At the r2SCAN with HSE06 band edges level, a HfRu/amorphous SiO2 gate stack (remark: a learned potential made the glass; doubtful) shows a p-type SBH of 5.42 eV.